DFT results

Q: What does r2SCAN+rVV10 give for the band of the symmetric W-C stretch of C bonded to O and three W (mixed with the skeletal bend at C bonded to O and three W; one mode per cell) at the reacting site after the step Ru(dmbd)(CO)3 → Ru(dmbd)(CO)2* + CO* (dmbd = 2,3-dimethylbutadiene) on clean W(110) (in-plane cell area of 1.1 nm²) (remark: such values missed their lab check in r2SCAN+rVV10; the product may have lower forms)?
A: The harmonic wavenumber is 538 1/cm and the vibrational wavenumber in the harmonic approximation with hydrogen exchanged for deuterium is 537 1/cm.